Q: What does PBE+D3(BJ) give for Cd₃ZnMgO₅ [Cm, monoclinic] (remark: doubtful: it includes the strain energy of another functional's geometry)?
A: The mixing energy relative to MgZn₄O₅ and MgCd₄O₅ in the Cm structure is 7.562 meV per atom.

Task: estimate the PBE+D3(BJ) result for CdZn₃MgO₅ [Cm, monoclinic] (remark: doubtful: it includes the strain energy of another functional's geometry).
Answer: mixing energy relative to MgZn₄O₅ and MgCd₄O₅ in the Cm structure 6.940 meV per atom